Formula & Symmetry & Functional & Remark & Highest Γ-point phonon frequency [cm⁻¹] \\
\hline
LiLuC & F-43m & DFT (PBEsol) & without LO-TO splitting & 485 \\